amorphous Ta61La39 oxide was studied in r2SCAN meta-GGA (remark: a learned potential made the glass), where its total dielectric constant (electronic + ionic) equals 21.4. Within r2SCAN meta-GGA, amorphous zinc aluminum tin oxide (Al/(Zn+Al+Sn) = 0.18, Sn/(Zn+Al+Sn) = 0.1) (remark: a learned potential made the glass) is found to have a total dielectric constant (electronic + ionic) of 12.4. amorphous Zn45In34Sn21 oxide was studied in r²SCAN+rVV10 (remark: a learned potential made the glass), where its mass per unit volume equals 6.403 g/cm³, its Young's modulus equals 103 GPa, its average cation coordination number equals 5.12, its average bond length equals 2.076 Å and its energy of formation equals -1.69 eV atom⁻¹. amorphous zirconium aluminum oxide (Al/(Zr+Al) = 0.37) was studied in r²SCAN+rVV10 (remark: a learned potential made the glass), where its mass per unit volume equals 4.760 g/cm³, its Young's modulus equals 129 GPa, its average cation coordination number equals 5.76, its average bond length equals 2.033 Å and its energy of formation equals -3.51 eV atom⁻¹.